Hf2RuZn in Fm-3m was studied in r2SCAN, where its bulk modulus B0 equals 162 GPa.
Ta6AuIn in P4/mmm was studied in r2SCAN, where its bulk modulus B0 equals 186 GPa.